Calculated properties

Compound, Case, Method, Remark, ¹⁷O quadrupolar coupling constant C_Q [MHz], Quadrupolar asymmetry
"a-InGaZnO4 (low density, 5.24 g/cc)", "O atom (bonded to 2 Ga and 1 Zn; 2.94 Å from the defect) at an O vacancy holding one H (charge +1; as H on metal; the missing O was bonded to 2 Ga and 1 Zn; nearest metals Ga at 1.9 Å, Zn at 2.7 Å, Ga at 3.1 Å, Zn at 3.2 Å and Ga at 3.3 Å)", r2SCAN meta-GGA, such values missed their lab check; a learned potential made the glass, 5.59, 0.44